First-principles data

Formula	Space group	Functional	Result
monoclinic CoNiAgO$_{4}$	No. 11	r2SCAN	theoretical density 6.24 g/cm3; decomposition energy (negative if stable) 7 meV/atom; cohesive energy of the solid 4.33 eV/atom
tetragonal MoCu$_{4}$O$_{5}$	No. 82	r2SCAN+rVV10	theoretical density 5.50 g/cm3; decomposition energy (negative if stable) 86 meV/atom; cohesive energy of the solid 4.77 eV/atom
CaYTe2	Fd-3m	r2SCAN	theoretical density 5.22 g/cm3; decomposition energy (negative if stable) 30 meV/atom; cohesive energy of the solid 4.40 eV/atom; Fermi-level density of states 0.45 per eV per atom
orthorhombic Re$_{2}$TlKO$_{8}$	No. 31	r2SCAN	theoretical density 5.92 g/cm3; decomposition energy (negative if stable) 17 meV/atom; cohesive energy of the solid 5.24 eV/atom
rhombohedral TaCsF$_{6}$	No. 148	r2SCAN+rVV10	theoretical density 5.18 g/cm3; decomposition energy (negative if stable) -62 meV/atom; cohesive energy of the solid 5.37 eV/atom
Mn3SnGe2	P6/mmm	r2SCAN	theoretical density 6.94 g/cm3; decomposition energy (negative if stable) 82 meV/atom; cohesive energy of the solid 3.52 eV/atom; Fermi-level density of states 0.44 per eV per atom
Cu26OTe20	Pm	r2SCAN	theoretical density 7.22 g/cm3; decomposition energy (negative if stable) 43 meV/atom; cohesive energy of the solid 3.25 eV/atom; Fermi-level density of states 0.42 per eV per atom
rhombohedral Ru$_{4}$ScSi$_{3}$	No. 166	r2SCAN	theoretical density 8.43 g/cm3; decomposition energy (negative if stable) 13 meV/atom; cohesive energy of the solid 6.17 eV/atom; Fermi-level density of states 0.19 per eV per atom
orthorhombic LiSiB$_{6}$	No. 64	r2SCAN+rVV10	theoretical density 2.36 g/cm3; decomposition energy (negative if stable) -67 meV/atom; cohesive energy of the solid 5.75 eV/atom
rhombohedral Al$_{8}$Be$_{2}$SiO$_{16}$	No. 160	r2SCAN	theoretical density 3.67 g/cm3; decomposition energy (negative if stable) 75 meV/atom; cohesive energy of the solid 6.37 eV/atom
cubic CdNaSb	No. 215	r2SCAN	theoretical density 5.19 g/cm3; cohesive energy of the solid 1.97 eV/atom; Fermi-level density of states 0.011 per eV per atom
rhombohedral TaBS	No. 160	r2SCAN+D4	theoretical density 8.59 g/cm3; decomposition energy (negative if stable) 888 meV/atom; Fermi-level density of states 0.43 per eV per atom